Calculated properties

Compound, Case, Theory, Remark, Quadrupole interaction constant C_Q of the ⁷¹Ga nucleus [MHz], Electric field gradient asymmetry parameter
melt-quenched amorphous InGaZnO₄ (quench rate 270 K/ps), "Ga atom (bonded to 4 O at 1.78 to 1.87 Å), defect-free, quenched sample 2", r2SCAN, "such values missed their lab check; a learned potential made the glass; the sign means little, as η is near 1", -17.5, 0.91